Calculated properties

When Sc3AlInN5 (No. 44) is calculated with r2SCAN+rVV10 (remark: doubtful: it includes the strain energy of another functional's geometry), the energy of mixing from Sc3In2N5 and Sc3Al2N5 in the Immm structure is 10.91 meV/atom.